| Compound | Method | Remark | Distance to the nearest Ru atom (at its lowest site) [Å] | Height above the clean surface's outermost atom (at its lowest site) [Å] | Bader charge (at its lowest site) [e] | Magnitude of its Hirshfeld spin moment (at its lowest site) [μB] |
|---|---|---|---|---|---|---|
| a single Mo adatom on Ru(0001) with Zr in a quarter of its top layer | r²SCAN+rVV10 | the added element's arrangement is assumed | 2.34 | 1.31 | 0.24 | 0.00 |